Calculated properties

formula & symmetry & case & functional & remark & result \\
\hline
MoS₂ (moly disulfide) & P6₃/mmc & 2H in Ramsdell notation & r²SCAN+rVV10 & - & Bader charge of S (on the site beside 3 Mo) -0.65 e; Bader charge of Mo (on the site beside 6 S) 1.29 e \\
pristine ruthenium (0001) substrate & - & S atom (in CH3O2S; bonded to 2 O and C, and to Ru of the surface) of reacted MeSO3H (split into CH3O2S (on Ru) and OH (on Ru)), coverage 0.99 × 10¹⁴ cm⁻² & r²SCAN on r²SCAN+rVV10 geometries & other products may be lower & net Bader charge of the sulfur atom in the ground state 1.87 e; Bader charge on S in the core-hole state, including the charge of the hole 1.19 e; number of electrons gained by the adsorbate on core-hole formation from Bader analysis, which overestimates the charge transfer 0.76 \\
Ge (germanium) & P6₃/mmc & S on Ge's site at the I3 (T2) stacking fault on (0001), q = 0 & r²SCAN (VASP) & - & Bader charge on S at the site closest to the fault plane -0.8 e; closest sulfur–germanium contact at the position nearest the plane of the fault 2.365 Å; distance of the S atom from its nominal position when occupying the site nearest the fault plane 1.08 Å; Bader charge of S far from the fault -0.7 e; d_min(S–Ge) far from the fault 2.543 Å; distance of the S atom from its ideal site in the bulk-like region far from the fault 0.01 Å \\
bare C54-TiSi2(001) & - & S atom (bonded to 2 H, and to Ti of the surface) of intact adsorbed H2S, coverage 0.64 per nm² & r²SCAN on r²SCAN+rVV10 geometries & the thin slab distorts; the surface is metastable, as it has a lower form; at best metastable, as a reacted form is lower & net Bader charge of the sulfur atom in the ground state -0.05 e; Bader charge on S in the core-hole state, including the charge of the hole -0.22 e; number of electrons gained by the adsorbate on core-hole formation from Bader analysis, which overestimates the charge transfer 0.73 \\
pristine tungsten (110) substrate & - & S atom (bonded to 4 W of the surface) of reacted H2S (split into S (on W) and 2 × H (on W)), coverage 0.88 × 10¹⁴ cm⁻² & r²SCAN on r²SCAN+rVV10 geometries & other products may be lower & net Bader charge of the sulfur atom in the ground state -0.88 e; Bader charge on S in the core-hole state, including the charge of the hole -0.66 e; number of electrons gained by the adsorbate on core-hole formation from Bader analysis, which overestimates the charge transfer 0.78 \\
Cl–Si(100)(2×1) with one Si–Cl bond per dimer atom & - & S atom (bonded to 2 Si of the surface) of adsorbed atomic S, coverage 0.85 × 10¹⁴ cm⁻² & r²SCAN on r²SCAN+rVV10 geometries & a bond of the surface opens & net Bader charge of the sulfur atom in the ground state -1.27 e; Bader charge on S in the core-hole state, including the charge of the hole -0.78 e; number of electrons gained by the adsorbate on core-hole formation from Bader analysis, which overestimates the charge transfer 0.51 \\
bare (110) face of NiAl & - & S atom (bonded to 2 Ni and 2 Al of the surface) of reacted COS (split into CO (on Ni) and S (on Al and Ni)), coverage 1.08 × 10¹⁴ cm⁻² & r²SCAN on r²SCAN+rVV10 geometries & other products may be lower & net Bader charge of the sulfur atom in the ground state -1.10 e; Bader charge on S in the core-hole state, including the charge of the hole -0.81 e; number of electrons gained by the adsorbate on core-hole formation from Bader analysis, which overestimates the charge transfer 0.72 \\
surface-hydroxylated m-ZrO₂(-111) (4.5 OH_br/nm²) & - & S atom (in CH3O3S; bonded to 3 O and C) of reacted MeSO3H (split into CH3O3S (on Zr) and H (on O)), coverage 0.75 × 10¹⁴ cm⁻² & r²SCAN on r²SCAN+rVV10 geometries & other products may be lower & net Bader charge of the sulfur atom in the ground state 3.22 e; Bader charge on S in the core-hole state, including the charge of the hole 2.37 e; number of electrons gained by the adsorbate on core-hole formation from Bader analysis, which overestimates the charge transfer 0.16 \\
SiC (carborundum) & P6₃mc & S on Si's site at the single Shockley stacking fault (4,2) on (0001), 6H polytype, Zhdanov symbol read towards the Si-terminated face, charge state q = 0 & r2SCAN meta-GGA & - & Bader charge on S at the site closest to the fault plane 0.11 e; d_NN(S), site closest to fault plane 1.804 Å; Bader charge of S far from the fault 0.25 e; distance between S and its closest neighboring atom, far from the fault 1.807 Å; ΔV_rel at a site remote from the fault plane 3.9 Å³ \\
hydroxylated MgO(111) surface with 13.1 bridging OH groups per nm² & - & S atom (in C2H5S, which has no bond to the surface; bonded to C) of the adsorbed product of the step OH* + EtSH → SEt* + H2O, coverage 1.09 × 10¹⁴ cm⁻² & r²SCAN on r²SCAN+rVV10 geometries & the product may have lower forms & net Bader charge of the sulfur atom in the ground state -0.76 e; Bader charge on S in the core-hole state, including the charge of the hole -0.40 e; number of electrons gained by the adsorbate on core-hole formation from Bader analysis, which overestimates the charge transfer 0.19 \\
bare (110) face of RuAl & - & S atom (in C4H9S; bonded to C, and to 2 Ru of the surface) of reacted BuSH (split into C4H9S (on Ru) and H (on Ru)), coverage 1.00 × 10¹⁴ cm⁻² & r²SCAN on r²SCAN+rVV10 geometries & other products may be lower & net Bader charge of the sulfur atom in the ground state -0.34 e; Bader charge on S in the core-hole state, including the charge of the hole -0.34 e; number of electrons gained by the adsorbate on core-hole formation from Bader analysis, which overestimates the charge transfer 0.81 \\
HfZrO₄ (hafnium zirconate) & Pc & S atom occupying an O lattice site, polar orthorhombic phase, Hf and Zr in alternate (001) planes, charge +2, on the O site with 2 Hf at 2.04 to 2.13 Å and 1 Zr at 2.17 Å, atom: S with 1 O at 1.70 Å, 2 Hf at 2.40 to 2.45 Å and 2 Zr at 2.55 to 3.07 Å, part of the defect & r2SCAN meta-GGA & - & net Bader charge on S in the ground state -0.09 e \\